Computed values

With HSE06, we obtain for Zn on Al's site next to a vacancy of N in wurtzite AlN (space group P63mc) (net spin 1 μB at charge -1 and 0 μB at charge -2) a (−/2−) CTL above the VBM of 5.42 eV and a (−/2−) CTL below the CBM of 0.17 eV.
Calculations on a substitutional bismuth impurity at the sulfur site in galena (PbS) with r2SCAN+rVV10 with HSE06 band edges + a hydrogenic model with r2SCAN's band mass (remark: spin-orbit coupling matters here, and is left out; this method missed its lab check) yield a (0/−) CTL above the VBM of 0.00 eV and a (0/−) CTL below the CBM of 0.80 eV.